HSEsol gives Be2Zn3S4Se (R3m) a computed largest spacing between adjacent energy levels near the Fermi level of 3.152 eV and a computed occupied-unoccupied gap of 3.152 eV.
PET-OMat-S (machine-learned potential) gives ZrTiSi4 (Amm2, orthorhombic) a ΔE_f of -0.6 eV/atom.